DFT results

| compound | space group | functional | ΔH<sub>f</sub> [eV/atom] |
|---|---|---|---|
| orthorhombic Cs3 Nb1 O4 | #44 | PBEsol | -2.20 |
| rhombohedral Cu3 La1 | #166 | GAM | 0.04 |
| TaNb2N | Cmmm | RPA@r2SCAN | -0.59 |
| Ca3CuAl3Si2 | P-62m | r2SCAN | -0.45 |